DFT results

The point defect Li(i)^0 in tetragonal In2CuO4 (I4_1/amd) (28-atom cell, from the pure elements) was studied in r2SCAN (remark: doubtful: it includes the strain energy of another functional's geometry), where its formation energy equals -2.94 eV.

Within LDA, the point defect v(O)^0 (site 1 of 6) in trigonal Zn4CdMgO6 (P3m1) (36-atom cell) is found to have a mean outward shift of the defect site's first shell of neighbours of -0.257 Å and a largest shift of a host atom of 0.318 Å.

Within EAM (force field), the monoclinic Cu4AgCo2 (1 0 0) surface (C2/m) (15.8 Å film) is found to have a surface energy of 1.80 J/m².

orthorhombic In2Ni4Zr2CdMg (Amm2) was studied in PET-OMat-S (machine-learned potential) (remark: doubtful: the cell and its end members may not have kept one structure), where its energy of mixing from MgZrNi2In and CdZrNi2In in the Cmmm structure equals -0.837 meV/atom.